Simulation summary

At the r2SCAN level, Mn2FeGe in P4/mmm shows an elastic shear modulus of 60 GPa and a modulus of elasticity of 152 GPa.

At the r²SCAN+rVV10 level, tetragonal CdIn2GeAs4 in I-42m shows an elastic shear modulus of 30 GPa and a modulus of elasticity of 77 GPa.

According to r2SCAN, cubic Nb5Mn3 in Im-3m has an elastic shear modulus of 83 GPa and a modulus of elasticity of 218 GPa.

At the r2SCAN level, ScHfMnBe in F-43m shows an elastic shear modulus of 28 GPa and a modulus of elasticity of 75 GPa.